In4AuNi in No. 123 | HSE06 | density of states within about 0.4 eV of the Fermi level 0.322 states/eV per atom